{"formula": "MnCN₂", "sg": "F222, #22", "xc": "r2SCAN", "highest magnetic moment on any atom [Bohr magnetons]": 3.91, "spontaneous magnetization [T]": 0.00, "min(E_non-FM) − EFM [meV per magnetic atom]": -147.8}